Computed values

[DFT (r2SCAN)] Ag3AuAl4S2Te6 (P1, triclinic) (remark: doubtful: it includes the strain energy of another functional's geometry): energy of mixing from Ag2Al2STe3 and Au2Al2STe3 in the P1 structure = 5.808 meV/atom